TM run on CoSn₂ in I4/mcm, #140, Ta substituting for Sn (TaSn), substitution level 1/16 finished: DOS near EF (about ±0.4 eV) = 0.544 states/eV per atom
OFR2 run on GaIr₃Y₂ in R3̄m, #166, neutral Y on the Ga site (YGa), cell size N_atoms = 48 finished: DOS near EF (about ±0.4 eV) = 0.605 states/eV per atom
PBEsol run on Al₄Cu₃Ru in P4/mmm, #123, In substituting for Al (InAl), substitution level 1/16 finished: DOS near EF (about ±0.4 eV) = 0.344 states/eV per atom
r²SCAN+rVV10 run on Ti3SiCN in P-3m1, neutral C vacancy, 48-atom cell finished: DOS near EF (about ±0.4 eV) = 0.376 states/eV per atom
MS1 run on C₅Hf₂Nb₂W in R3m, #160, Si substituting for C (SiC) (next to 6 Hf), substitution level 1/20 finished: DOS near EF (about ±0.4 eV) = 0.279 states/eV per atom
r2SCAN run on AuPSr in Pmmm, #47, neutral vacant Sr site (VSr) (next to 4 Au and 8 P), cell size N_atoms = 24 finished: DOS near EF (about ±0.4 eV) = 0.292 states/eV per atom
SCAN+rVV10 run on MgNi4Zn in F-43m, neutral B interstitial, 24-atom cell finished: DOS near EF (about ±0.4 eV) = 0.851 states/eV per atom
MGGAC run on YbIr2 in Fd-3m finished: DOS near EF (about ±0.4 eV) = 0.741 states/eV per atom
HSE03 run on Ge₃Si₅Ti₇W in Pm, #6, neutral vacant Ti site (VTi) (site 6 of 7), cell size N_atoms = 32 finished: DOS near EF (about ±0.4 eV) = 0.474 states/eV per atom
MS-PBEl run on S₂Se₂V₃ in Cm, #8 (remark: doubtful: the cells may be in different spin or electronic states, so their differences needn't come from the stated change) finished: DOS near EF (about ±0.4 eV) = 0.357 states/eV per atom, electron spin polarization in an energy window around EF = 14.19 %, highest spin magnetic moment among all atomic sites = 1.978 μ_B
r2SCAN run on MgV6P4 in P-6m2, Sb substituting for P (6-fold site), 1 in 12 finished: DOS near EF (about ±0.4 eV) = 0.770 states/eV per atom
HSE06 run on Te₄Ti₅ in I4/m, #87, Ta substituting for Ti (TaTi) (12-fold site), substitution level 1/15 finished: DOS near EF (about ±0.4 eV) = 0.537 states/eV per atom
LDA run on Rh₃Zn₂Zr in P3̄m1, #164, Hf substituting for Zr (HfZr), substitution level 1/6 finished: DOS near EF (about ±0.4 eV) = 0.373 states/eV per atom
N12-SX run on AlInMg in I4mm, #107, neutral In on the Mg site (InMg), cell size N_atoms = 27 finished: DOS near EF (about ±0.4 eV) = 0.377 states/eV per atom
rMS-RPBEl run on AlCuMg₂ in P4mm, #99 finished: DOS near EF (about ±0.4 eV) = 0.344 states/eV per atom
HSE06 run on HfTi3C2 in P-3m1 finished: DOS near EF (about ±0.4 eV) = 0.522 states/eV per atom
rMS-RPBEl run on C₃GeSi₅Sn in Cm, #8 finished: DOS near EF (about ±0.4 eV) = 0.076 states/eV per atom
LDA run on Mn in Cmcm, #63, neutral interstitial B atom (Bᵢ), cell size N_atoms = 24 finished: DOS near EF (about ±0.4 eV) = 1.236 states/eV per atom
OFR2 run on ScZrSi in P-62m, neutral Zr-on-Si antisite (next to 6 Sc and 3 Zr), 27-atom cell finished: DOS near EF (about ±0.4 eV) = 0.938 states/eV per atom
HSE06 run on PtTi₃ in Pm3̄n, #223, Bi substituting for Ti (BiTi), substitution level 1/24 finished: DOS near EF (about ±0.4 eV) = 0.772 states/eV per atom
r2SCAN run on CrNi₃Te₄ in P4̄3m, #215, neutral vacant Cr site (VCr), cell size N_atoms = 32 finished: DOS near EF (about ±0.4 eV) = 0.579 states/eV per atom, electron spin polarization in an energy window around EF = 8.23 %, net spin magnetization integrated over the cell = 3.142 μ_B, highest spin magnetic moment among all atomic sites = 2.456 μ_B
r2SCAN run on Sb₂Ti₆V in P6̄2m, #189 finished: DOS near EF (about ±0.4 eV) = 0.959 states/eV per atom
MGGAC run on VNiP in P-62m, O substituting for P (3-fold site), 1 in 9 finished: DOS near EF (about ±0.4 eV) = 0.880 states/eV per atom
mTASK run on GaNiPt₂ in P4/mmm, #123, neutral vacant Pt site (VPt), cell size N_atoms = 32 finished: DOS near EF (about ±0.4 eV) = 0.726 states/eV per atom